DFT-HSE06 gives amorphous In-Sn oxide (In:Sn = 9:1) (remark: a learned potential made the glass; not checked against measurements; this method's gaps are too narrow, to judge by measurements on In-Ga-Zn oxides; larger cells give narrower gaps) a calculated gap measured between the tail states of 1.94 eV. DD-PBE0 on r2SCAN+rVV10 cells predicts that amorphous Ge₂As₃Se₅ (remark: a learned potential made the glass) has a calculated gap including Urbach-type tail states of 1.85 eV. HSE06 on r2SCAN+rVV10 cells predicts that organosilicate glass (SiCOH) with two methyl groups to three Si (remark: the glass is a bond-switching model) has a calculated gap including Urbach-type tail states of 7.13 eV. HISS predicts that amorphous indium-gallium-zinc oxide with a cation ratio of In:Ga:Zn = 2:1:2 (remark: a learned potential made the glass; larger cells give narrower gaps) has a calculated gap measured between the tail states of 3.23 eV. PBEsol on r2SCAN+rVV10 cells gives hydrogenated amorphous silicon, with 10% H (remark: a learned potential made the glass) a calculated gap including Urbach-type tail states of 1.04 eV. DD-PBE0 on r2SCAN+rVV10 cells predicts that amorphous GeS₂ (remark: a learned potential made the glass) has a calculated gap including Urbach-type tail states of 2.92 eV. DD-RSH-CAM (Thomas-Fermi range) predicts that amorphous indium-gallium-zinc oxide with a cation ratio of In:Ga:Zn = 2:1:1 (remark: a learned potential made the glass; this method's gaps are too wide, to judge by measurements; larger cells give narrower gaps) has a calculated gap measured between the tail states of 3.97 eV. DFT-HSE06 gives non-crystalline Ga-Zn oxide with Ga and Zn in a 1:5 molar ratio (remark: a learned potential made the glass; this method's gaps are too narrow, to judge by measurements; larger cells give narrower gaps) a calculated gap measured between the tail states of 2.52 eV.